## antiferroelectric sodium cyanide (001) surface, slab thickness = 9.7 Å
HISS results
E<sub>vac</sub> − E<sub>VBM</sub>: 8.78 eV

## Hf<sub>2</sub>TiIrO<sub>8</sub> (010) surface (No. 35), slab thickness = 10.1 Å
r2SCAN results
surface formation energy: 1.09 J m-2

## TiVMo2O10 (P4)
N12 results
maximum spin magnetic moment on a single atom: 0.849 Bohr magnetons

## Ta<sub>3</sub>WMo<sub>4</sub>Ru<sub>4</sub>Pt<sub>4</sub> (No. 71)
HSE06 results
mean atomic volume: 15.0 Å^3/atom

## NaCl-type uranium antimonide (001) surface, slab thickness = 15.2 Å
PBEsol+SOC results
E<sub>vac</sub> − E<sub>F</sub>: 3.86 eV

## MgGa<sub>2</sub>, (0001) slab, ~10 Å thick, outermost Ga replaced by Sn
LDA results
calculated band-gap energy: 0.00 eV

## Ag2PbMnCl6 (R-3), neutral Cl vacancy, 30-atom cell
GAM results
calculated highest occupied to lowest unoccupied eigenvalue gap: 0.284 eV

## HfTaS2Te2 (P3m1), F substituting for S (next to 3 Ta), 1 in 8
r2SCAN+rVV10 results
remark: doubtful: a reported test of magnetic order or of stability may not show what is said of it
N(E) within ~0.4 eV of E<sub>F</sub>: 0.364 states/eV per atom

## Sn<sub>4</sub>Ge<sub>5</sub>Si<sub>7</sub> (No. 156), C on the Si site (CSi) (site 5 of 7), 1-in-21 replacement
r2SCAN results
calculated highest occupied to lowest unoccupied eigenvalue gap: 0.000 eV

## VHf<sub>2</sub>Se<sub>2</sub>S<sub>4</sub> (No. 12)
r2SCAN+rVV10 results
calculated band-gap energy: 0.00 eV

## NbVO<sub>5</sub> (No. 2)
r2SCAN results
mean atomic volume: 11.1 Å^3/atom

## SnGe<sub>2</sub>Si<sub>5</sub> (No. 1), B on the Si site (BSi) (site 4 of 5), 1-in-30 replacement
r2SCAN results
unit-cell edge length a: 3.957 Å
lattice parameter b: 6.863 Å
lattice parameter c: 6.877 Å
⟨d⟩ from the doped site to its 4 NNs: 2.151 Å
change in cell volume per atom: -1.828 %

## FeCo<sub>5</sub>Al<sub>6</sub> (No. 65)
r2SCAN results
N(E) within ~0.4 eV of E<sub>F</sub>: 0.284 states/eV per atom

## B-tantalum pentoxide (No. 15)
PBEsol results
formation energy per atom: -2.91 eV atom⁻¹
lab value: Ta2O5 (β, orthorhombic): formation enthalpy = -2045.3 kJ/mol, or -3.0283 eV/atom

## Ca<sub>3</sub>Zn<sub>2</sub>Ga (110) surface (No. 123), slab thickness = 10.2 Å
PBEsol results
remark: doubtful
N(E) within ~0.2 eV of E<sub>F</sub>: 0.595 states/eV per atom

## SiGe (001) surface (No. 51), H-passivated thin film, t = 16.6 Å
vdW-DF-cx results
E<sub>vac</sub> − E<sub>VBM</sub>: 4.54 eV